Calculated properties

compound, symmetry, case, theory, result
W2TiN, P4/nmm, -, r2SCAN, formation energy -0.81 eV/atom
Bi2NbTaTi2, P2_1/m, superlattice with a 2 + 2 repeat, PBEsol, shear modulus (Hill average) 72.49 GPa; Young's modulus (Hill average) 184.0 GPa; Poisson's ratio (Hill average) 0.269; longitudinal speed of sound in a polycrystal 4.502 km/s; transverse speed of sound in a polycrystal 2.530 km/s; elastic Debye temperature 312.8 K
MoTiCN, P-3m1, -, r2SCAN-L, density of states within about 0.4 eV of the Fermi level 0.494 states/eV per atom; spin polarisation near the Fermi level 9.67 %; largest spin moment on one atom 0.548 μB
TlHfSc2, P4/mmm, -, TPSS, density of states within about 0.4 eV of the Fermi level 1.024 states/eV per atom
TlZn2Ta, P4/mmm, -, r2SCAN, volume 17.0 Å³/atom
IrCo3TaNb, R3m, -, PBEsol, magnetic moment 0.16 μB/atom
ZnCN2, R-3m, -, HSE03, onset of strong absorption (10 per μm) 5.174 eV; reflectance at 589 nm 13.59 %; refractive index at 589 nm 2.168; extinction coefficient at 589 nm 0.000; refractive index at 193 nm 2.059; extinction coefficient at 193 nm 1.382
GaIrSi, P2/m, superlattice with a 1 + 1 repeat, r2SCAN, volume 15.0 Å³/atom
Fe3W, Cmcm, -, EAM (force field), bulk modulus 226 GPa
SrBaS6, Pc, superlattice with a 2 + 2 repeat, HSE06, formation energy -1.15 eV/atom
NiAs-type AlAs, -, -, r2SCAN+D3(BJ), density of states within about 0.4 eV of the Fermi level 0.189 states/eV per atom
TiZrTe2, P-6m2, superlattice with a 1 + 1 repeat, r2SCAN, density of states within about 0.4 eV of the Fermi level 0.366 states/eV per atom